First-principles data

Q: What does OFR2 give for neutral iron on the aluminum site (Fe$_\text{Al}$) in tetragonal FeAlSi in I4mm (27-atom cell)?
A: The mean density of states in a window of roughly ±0.4 eV centred on E$_F$ is 0.237 states/eV per atom, the spin polarisation near the Fermi level is 14.27 %, the total magnetic moment per cell is 9.919 μB and the highest spin moment of any atom is 2.062 μB.

Task: estimate the HSE12s result for monoclinic ordered Ba$_2$IrAl$_{0.5}$Ga$_{0.5}$ in Pm.
Answer: mean density of states in a window of roughly ±0.4 eV centred on E$_F$ 0.825 states/eV per atom and formation energy referenced to the R3m phases of Ba$_2$IrAl and Ba$_2$IrGa -0.567 meV per atom

Task: estimate the PBEsol result for a neutral Ir-on-Cr antisite in Cr2Ir3B5 in Imm2 (50-atom cell).
Answer: mean density of states in a window of roughly ±0.4 eV centred on E$_F$ 0.487 states/eV per atom

Task: estimate the PBEsol result for rhombohedral Zr$_3$N$_2$ in R$\bar{3}$c.
Answer: mean density of states in a window of roughly ±0.4 eV centred on E$_F$ 0.489 states/eV per atom

Q: What does r²SCAN give for rhodium incorporated on the nickel sublattice (Rh$_\text{Ni}$) in L12 PtNi$_3$ (1 in 24)?
A: The mean density of states in a window of roughly ±0.4 eV centred on E$_F$ is 1.121 states/eV per atom, the spin polarisation near the Fermi level is -69.55 %, the total magnetic moment per cell is 22.95 μB and the highest spin moment of any atom is 0.914 μB.

Q: What does HSE12 give for rhombohedral CaY$_2$Al$_9$ in R$\bar{3}$m?
A: The mean density of states in a window of roughly ±0.4 eV centred on E$_F$ is 0.341 states/eV per atom.

Q: What does HSE06 give for cadmium incorporated on the niobium sublattice (Cd$_\text{Nb}$) (7-fold site) in monoclinic Nb$_3$B$_4$ in C2/m (1 in 15)?
A: The mean density of states in a window of roughly ±0.4 eV centred on E$_F$ is 0.208 states/eV per atom.

Q: What does LDA give for cubic SrMg$_4$La in F$\bar{4}$3m?
A: The mean density of states in a window of roughly ±0.4 eV centred on E$_F$ is 0.879 states/eV per atom.

Q: What does HISS give for Nb substituting for Hf in HfZrV4 in F-43m (1 in 4)?
A: The mean density of states in a window of roughly ±0.4 eV centred on E$_F$ is 1.448 states/eV per atom.

Q: What does r²SCAN give for neutral titanium on the aluminum site (Ti$_\text{Al}$) in hexagonal Ti$_2$Al in P6$_3$/mmc (36-atom cell)?
A: The mean density of states in a window of roughly ±0.4 eV centred on E$_F$ is 0.987 states/eV per atom.

Q: What does optB88-vdW give for orthorhombic PtCo$_2$Rh$_3$Al$_6$ in Cmmm?
A: The mean density of states in a window of roughly ±0.4 eV centred on E$_F$ is 0.453 states/eV per atom, the spin polarisation near the Fermi level is 7.70 % and the highest spin moment of any atom is 0.323 μB.

Q: What does PBEsol give for orthorhombic TaCuGe in Pnma?
A: The mean density of states in a window of roughly ±0.4 eV centred on E$_F$ is 0.240 states/eV per atom, the shear modulus (VRH average) is 82.92 GPa, the Hill-averaged Young's modulus is 217.3 GPa, the Poisson's ratio (Hill) is 0.311, the longitudinal wave speed c$_L$ in a polycrystal is 4.971 km/s and the transverse sound velocity v$_t$ of the polycrystalline aggregate is 2.606 km/s.